When a neutral Li vacancy in layered LiCoO2 [R-3m] (28-atom cell) is calculated with GGA-PBEsol, the M_tot per cell is 1 μB and the largest local spin magnetic moment μ_spin is 0.125 μB.
When Cl replacing S in Li3NbS4 [#215] (1/16 substitution) is calculated with revPBE, the M_tot per cell is 1 μB and the largest local spin magnetic moment μ_spin is 0.659 μB.